Within r2SCAN molecular dynamics, the recoil ejection of InCl from the surface of a-InGaZnO4 with OH (reconstructed) + 0.9 HCl nm⁻² (InCl recoiling as a unit along the outward normal, bound to the surface by 5 In–O bonds, its In initially 1.94 Å below the uppermost atom, 1.16 nm² supercell at 0 K) (remark: not checked against measurements; a learned potential made the glass) is found to have an outward E_kin of InCl(OH)2 after escape (estimate for 10.63 eV recoil) of 1.02 eV and an outward E_kin of InCl(OH)2 after escape (estimate for 11.69 eV recoil) of 1.99 eV.